* Mo3Si (space group Pm-3n), Cu on Mo's site: PBEsol on r2SCAN geometries (remark: not checked against measurements) heat of solution of copper (references: bulk Cu and bulk Mo) 1.95 eV
* monoclinic HfO2 (space group P21/c), Tc on Hf's site, charge +2, spin 1/2, about C1 symmetry, nucleus: Tc with 7 O at 1.82 to 2.27 Å, part of the defect and with the most spin: HSE (remark: not checked against measurements) quadrupole coupling constant CQ of ⁹⁹Tc 63.2 MHz, η 0.47
* amorphous Ga2O3 network, one N2 molecule, at one cell's bottleneck, in a ring of 6 Ga and 6 O atoms, centred 1.78 Å from the nearest atom of the undisturbed glass, closest contact N to O 2.30 Å: r2SCAN+rVV10 (remark: not checked against measurements; a learned potential made the glass; bonds of the glass change; for the intact gas, which may also react with the glass; one of the path's saddles is unconfirmed, so the barrier may be too low; a lower path may be missing) energy barrier for permeation from the gas phase to the highest saddle point on the most favourable path through the glass 4.03 eV, diffusion activation energy ED (maximum along the most favourable pathway through the glass, measured from the most stable site) 3.86 eV, zero-point energy correction to the permeation barrier 0.06 eV
* gaseous CCl3I, name: trichloroiodomethane: binary-encounter-Bethe (BEB) theory on G0W0 levels//ωB97X-D3(BJ) (remark: not checked against measurements) total electron impact ionisation cross-section at 100 eV 16.2 Å², total electron impact ionisation cross-section at 200 eV 12.3 Å², total electron impact ionisation cross-section at 500 eV 6.94 Å², total electron impact ionisation cross-section at 1000 eV 4.14 Å²
* cubic Y2O3 (space group Ia-3), interstitial Pt, in the lowest form on its migration path: GGA-PBEsol (remark: a rival form or path lies close; not checked against measurements) minimum principal component of the elastic dipole tensor, charge state +2, Fermi level at the valence band maximum (positive for expansion) 3.8 eV, intermediate principal value of the elastic dipole tensor (positive = expansive) for charge state +2, Fermi level at the VBM 9.3 eV, largest principal value of the elastic dipole tensor in charge state +2 with the Fermi level at the VBM (positive for lattice expansion) 24.8 eV
* rhombohedral lanthanum aluminate, Br_O defect: DD-RSH-CAM (remark: this charge state isn't settled) r_min(Br–Al), charge state q = +1 2.29 angstrom, off-center distance of the Br dopant, charge state +1 0.13 angstrom, r_min(Br–Al), charge state q = -1 2.26 angstrom, off-center distance of the Br dopant, charge state -1 0.18 angstrom
* chromium-doped wurtzite GaN (16.7% of cation sites), stress-free, one Ga40Cr8N48 SQS, most favourable unconstrained ferroelectric reversal path identified in a cell of 48 f.u.: r2SCAN+rVV10 V‡ per cation site 23.30 Å³, (c/a)_TS 1.632, computed VBM–CBM gap (at the transition state) 0.2 eV
* bare Ni(111), N atom (in H3N2; bonded to H and N, and to 2 Ni of the surface) of the adsorbed product of the step N2H4 → NHNH2* + H* (N2H4 dissociates at a bond to H), coverage 1.20 per nm²: PBEsol ΔSCF on r2SCAN+rVV10 geometries (remark: not checked against measurements; the product may have lower forms) vacuum-referenced N 1s binding-energy shift (work function of the adsorbate-free surface added) vs. gas-phase N2H4 (N bonded to 2 H and N) -1.60 eV
* alpha-quartz SiO2 (space group P3221), Al on Si's site next to Ge on Si's site, net spin 2 μB at charge +1 and 1 μB at charge 0, in a metastable form at charge +1: HSE (remark: the pair isn't bound at some charges) ΔQ (+1/0) 2.32 amu^½ Å, maximum atomic displacement between charge states +1 and 0 0.18 angstrom
* lattice diffusion of Mg in Cu: RPBE+D4 (remark: the same calculation in r2SCAN missed its lab check) vacancy-mediated migration barrier of substitutional Mg on Cu sites, as an Mg–vacancy pair 0.81 eV
* HfSiO4 (space group I41/amd), Pd migration by the interstitial mechanism, path: the lowest for long-range travel along one line, charge 0: HSE (remark: not checked against measurements) Em 0.05 eV, ΔVm (> 0 if the migration barrier rises under compression) -0.5 Å³, dE_m/dε for in-plane biaxial strain, (001) plane (ε > 0 in tension) 5 meV/%, change in migration barrier per unit tensile strain, uniaxial stress along [100] 2 meV/%
* amorphous Ga-Zn oxide (Ga:Zn = 2:1), Zn atom (bonded to 4 O; 3.74 Å from the defect) at an O vacancy (charge +2; the missing O was bonded to 3 Ga; nearest metals Ga at 1.7 Å, Ga at 1.9 Å, Ga at 2.5 Å, Ga at 3.3 Å and Zn at 3.3 Å): HSE06 on r2SCAN geometries (remark: such values missed their lab check; a learned potential made the glass; includes a lasting rearrangement of the glass; the sign means little, as η is near 1) ⁶⁷Zn C_Q -19.3 MHz
* clean α-Al2O3(0001), Co atom (in C11H10Co2O5; bonded to 5 C and Co, and to Al of the surface) of the adsorbed product of the step CCTBA → CO* + C11H10Co2O5* (CCTBA dissociates at its Co-C bond), adsorbate coverage of 0.73 per nm²: r2SCAN ΔSCF on r2SCAN+rVV10 geometries (remark: not checked against measurements; the product may have lower forms; less sure for a transition metal in a compound) core-level Co 2p3/2 binding-energy shift (relative to Co bonded to 5 C and Co in gaseous CCTBA) -1.01 eV, initial-state part of the Co 2p3/2 shift (relative to Co bonded to 5 C and Co in gaseous CCTBA) -0.14 eV, final-state (screening) part of the Co 2p3/2 shift (relative to Co bonded to 5 C and Co in gaseous CCTBA) -0.87 eV
* amorphous 1:4:1 indium-gallium-zinc oxide, O atom (neighbours Ga at 1.81 Å (which has 4 O), Zn at 1.94 Å (4 O), In at 2.01 Å (5 O)), melt-quench model no. 3, without defects, 1 eV smearing, energy calibration from the experimental ZnO peak position: r2SCAN with a full core hole (remark: not checked against measurements; a learned potential made the glass) oxygen K-edge photoabsorption cross section at peak 1 of 2 0.90 Mb, O K-edge absorption cross section at the 2nd of 2 peaks 0.82 Mb
* InAl3P4 (space group P-43m), interstitial Cu, an ordered alloy: DD-RSH-CAM (remark: a lower state may be missing; this method missed its lab check) max. stable charge state q 1 e, lowest charge state that is stable 0.00 e
* MFM capacitor at V = 0 (film: Pca21 Hf0.5Zr0.5O2 (001), both electrodes: TaN (111) with Ta termination), 8 cation planes thick, ordered alloy, rock-salt TaN strained to fit the film, abrupt single-domain model, polarization counted from cubic fluorite, with 1/2 O removed and 1/2 N added for each outermost cation at its top interface, polarized away from the top interface, planes counted from the interface that the polarization points away from: r2SCAN+rVV10 (remark: not checked against measurements; an electrode reconstructed) average atoms-in-molecules (AIM) charge per cation in cation layer 1 2.44 e, average atoms-in-molecules (AIM) charge per cation in cation layer 2 2.67 e, average atoms-in-molecules (AIM) charge per cation in cation layer 3 2.67 e, average atoms-in-molecules (AIM) charge per cation in cation layer 4 2.67 e, average atoms-in-molecules (AIM) charge per cation in cation layer 5 2.67 e, average atoms-in-molecules (AIM) charge per cation in cation layer 6 2.67 e
* F-doped amorphous In-Zn-O (one F_O, In:Zn = 1:1), total charge +1, fluoride configuration, first shell of F: Zn/In/In at 2.10/2.19/2.25 Å: r²SCAN (remark: a learned potential made the glass) highest local vibrational mode frequency of the defect (harmonic, frozen host) 370 cm-1, atoms-in-molecules (AIM) charge on that fluorine atom -0.80 e
* reaction Mo(acac)3* → Mo(CH3C(O)CC(CH3)O)(acac)2* + H* on Mo(110) predosed with 1.1 acac per nm², 1.75 nm² cell, acac: acetylacetonate: rev-vdW-DF2 (remark: this method missed its lab check on clean surfaces' barriers; the layer rearranges into a higher form than its reference, and a lower one may exist; the search may have missed a lower arrangement of the layer) transition-state energy relative to the adsorbed reactant 0.36 eV, apparent activation barrier, referenced to the gas-phase reactant -5.76 eV, ΔEa,app (covered − clean), with gas-phase reference states 0.43 eV
* ditungsten nitride (space group I4_1/amd), Co_N defect: r²SCAN (remark: not checked against measurements; the host's order may not be its lowest; the ideal crystal is unstable in this method) defect formation energy of dissolved Co, chemical potentials set by bulk Co and N2 4.30 eV
* dissociation of adsorbed CH3NH into CH3N* and H* on Al-terminated Ni2Al3(10-11): rev-vdW-DF2 (remark: not checked against measurements) reaction energy with each species adsorbed separately -0.03 eV
* Ge in place of one Ni atom 5.0 Å below the Ni/Si-terminated NiSi(010) surface, axes b < a < c: r2SCAN+rVV10 on rescaled rev-vdW-DF2 geometries (remark: the same calculation in rev-vdW-DF2 missed its lab check on pure metals) substitution energy of Ge for Ni relative to solid Ge and ferromagnetic bulk Ni 3.32 eV
* hexagonal La2O3 (space group P-3m1), Ge on La's site next to interstitial H, charge +1, spin 1/2, about Cs symmetry, nucleus: La with 7 O at 2.33 to 2.75 Å and 1 H at 2.88 Å, 4.03 Å from the atom with the most spin, mean of 2 alike: HSE (remark: this charge is never the stable one) N↑ − N↓ in the atom's Voronoi cell 0.005 electrons, d-projected spin magnetization within the atom's PAW sphere 0.002 electrons, Nf↑ − Nf↓ in the atom's PAW sphere 0.001 electrons
* molybdenum phosphide (space group P-6m2), dissolved Mn, rich limits from the elemental reference phases or the onset of spontaneous vacancy formation, neglecting secondary compound phases: PBEsol on r2SCAN geometries (remark: the same calculation in r2SCAN missed its lab check) Mo-rich equilibrium activation enthalpy of diffusion via V_Mo, with its most stable site as the zero of energy 6.27 eV, equilibrium activation energy Q for diffusion via Mo vacancies in the P-rich limit, measured from its lowest-energy site 4.75 eV
* tantalum carbide (space group Fm-3m), vacancy-mediated migration of cadmium, substitutional on the C site, paired with a C vacancy, chemical potentials limited by the elemental phases or spontaneous vacancy formation, competing compounds neglected: r²SCAN (remark: this method missed its lab check; diffusion in real samples may be far faster) diffusion activation energy at the equilibrium vacancy concentration under Ta-rich conditions 3.00 eV, diffusion activation energy at the equilibrium vacancy concentration under C-rich conditions 3.63 eV
* c-indium oxide, Pd_In defect, charge 0, spin 1/2, on the In site with 6 O at a mean 2.18 Å, about Ci symmetry, nucleus: O with 3 In at 2.11 to 2.18 Å and 1 Pd at 2.27 Å, 2.27 Å from the atom with the most spin, mean of 2 alike: HSE atomic p spin population ρp (PAW sphere) 0.112 electrons
* amorphous 2:1:1 indium-gallium-zinc oxide, O vacancy with one H 3.4 Å away (charge 0; as H on metal; the missing O was bonded to 3 In and 1 Zn; the metals nearest to the vacant site are Ga at 1.7 Å, In at 1.8 Å, In at 2.3 Å, Zn at 2.9 Å and In at 3.6 Å): r²SCAN (remark: not checked against measurements; a learned potential made the glass; this form is never the stable one in HSE06) second-moment width √M2 of the full In, Ga and H ESR hyperfine envelope 110.3 mT, square root of the second central moment of the full EPR spectrum due to In, Ga and H hyperfine interactions without the nucleus contributing most 59.1 mT, normalized participation ratio of the spin density (~170-atom cell) 0.041
* gas-phase dissociative electron attachment e⁻ + Fe(cod) → Fe⁻ + cod, cod: 1,5-cyclooctadiene: ωB97M-V//ωB97X-D3(BJ) (remark: not checked against measurements; spin-contaminated) thermodynamic threshold energy at 0 K 0.54 eV
* one Zr atom on free-standing monolayer 1H-MoTe2 with O in place of one Te of the upper face, where it lands from above: r2SCAN+rVV10 Bader charge on the Zr atom 1.51 e, r_min(Zr–O) 2.05 angstrom, r_min(Zr–Mo) 2.66 angstrom, r_min(Zr–Te) 2.74 angstrom
* CF2(a) → CF(a) + F(a) on the Pt(111) facet: harmonic transition-state theory on optB88-vdW//rev-vdW-DF2 (remark: the same calculation in rev-vdW-DF2 missed its lab check on barriers) log10 kf(200 °C) in s⁻¹ 5.1, log10 kf(300 °C) in s⁻¹ 6.5, log10 kf(400 °C) in s⁻¹ 7.5, log₁₀(k_−1/s⁻¹), reverse step, per site with θ = 1 for each reacting adsorbate, T = 300 °C 6.2
* amorphous 4:1:1 indium-gallium-zinc oxide, In atom (bonded to 5 O at 2.09 to 2.18 Å), quenched, defect-free, sample ID 5: HSE06 on r2SCAN geometries (remark: such values missed their lab check, which had only other elements; a learned potential made the glass) ¹¹⁵In quadrupole coupling C_Q (eQV_zz/h) 272 MHz
* H-terminated 4H-SiC(000-1) (one H per surface C atom), etch step (*Si)3CH + NF2(g) → (*Si)3C• + NHF2(g) (NF2• taking H), periodic slab with a lateral area of 0.98 nm²: r2SCAN+rVV10 (remark: on the hexagonally stacked one of this polytype's two terraces) energy of the highest occupied state of the initial slab, referenced to vacuum -4.08 eV, lowest unoccupied orbital energy of the initial slab on the absolute vacuum scale -1.15 eV, change in the slab's outward dipole per simulation cell on going from the unreacted surface to the saddle point -0.38 e Å
* polar orthorhombic Hf0.75Zr0.25O2 (space group 29) with cation-site Ca at 6.25% and compensating O vacancies on 3.12% of the O sublattice, unstressed, disorder represented by a single Hf23Zr7Ca2O62 quasirandom cell: r2SCAN+rVV10 ECN(Ca) 5.9, mean bond length at Ca sites 2.305 angstrom, ECN(Hf) 6.6, mean bond length at Hf sites 2.127 angstrom, ECN(Zr) 6.4, mean bond length at Zr sites 2.131 angstrom